Zr3Ir2In3 (P-62m) by DFT-r2SCAN => colour CIELAB (L*) 80, colour CIELAB (a*) -1, colour CIELAB (b*) 5, colour CIELAB (C*) 5
ScCo2Sb (Fm-3m) by DFT-r2SCAN => colour CIELAB (L*) 79, colour CIELAB (a*) -4, colour CIELAB (b*) 8, colour CIELAB (C*) 9
LaMnAgSi2 (I-4m2) by DFT-r2SCAN => colour CIELAB (L*) 74, colour CIELAB (a*) 1, colour CIELAB (b*) -2, colour CIELAB (C*) 2
Zr3PdPt2ZnGa2 (Amm2) by DFT-r2SCAN => colour CIELAB (L*) 79, colour CIELAB (a*) 0.00, colour CIELAB (b*) 3, colour CIELAB (C*) 3